With r2SCAN, we obtain for sulfur impurity at the (10-12)[1-210] symmetric tilt boundary in hexagonal close-packed ruthenium (most stable interstitial site, one solute atom per 0.69 nm²) (remark: this method missed its lab check) a segregation energy from substitutional solution in bulk ruthenium (negative when the solute is bound) of -0.82 eV.
With r2SCAN, we obtain for interfacial Co at coincident Ru(0001)/TiN(001) (substituting on the most compressed Ru site, one solute atom per 1.01 nm², matched at 16:11 surface cells, rotated by 4.3°, TiN strained by 3.1% and -0.2%) (remark: not checked against measurements; an idealized interface, with no sites tried inside the TiN) a segregation energy from substitutional solution in bulk ruthenium (negative when the solute is bound) of -0.35 eV.